Crystal, Space group, Case, Theory, Remark, ⟨vF⟩ [×10⁵ m/s]
Ni3Ti-type Pd3Zr, -, geometry optimized at the r²SCAN level, r²SCAN + spin-orbit coupling, -, 5.90
fluorite-type PtSn2, Fm-3m, r2SCAN structure, DFT (PBEsol), -, 9.77
orthorhombic CuHfSi, Pnma, "r2SCAN-relaxed structure, b < a < c", LAK, -, 4.36
Heusler Ag2InY, -, geometry optimized at the r²SCAN level, LAK, -, 7.83
HfNi2Si2, I4/mmm, r2SCAN structure, DFT (r2SCAN), -, 5.98
NiAs-type RhBi, P63/mmc, r2SCAN structure, hybrid DFT (HSE06), the lattice has imaginary phonons at 295 K in one or more functionals, 9.92
cubic AlPt3, Pm-3m, geometry optimized at the r²SCAN level, DFT (PBEsol), the lattice has imaginary phonons at 295 K in one or more functionals, 4.28
La3Al, Pm-3m, r2SCAN structure, hybrid DFT (HSE06), the lattice has imaginary phonons at 295 K in one or more functionals, 4.53